{"compound": "α-aluminum oxide", "system": "Cl incorporated on the O sublattice adjacent to Si incorporated on the Al sublattice (Cl_O–Si_Al), charge +1, spin 1/2, about C1 symmetry, nucleus: O with 3 Al at 1.81 to 1.92 Å, 2.46 Å from the atom with the most spin", "method": "HSE", "remark": "this charge is never the stable one", "net p-electron spin within the atom's projector augmented-wave sphere [electrons]": 0.036}